Calculated properties

## CrB-type zirconium monosilicide
r2SCAN meta-GGA results
density of states within about 0.2 eV of the Fermi energy: 0.256 states/eV per atom
average electron speed at the Fermi level: 5.066 10⁵ m/s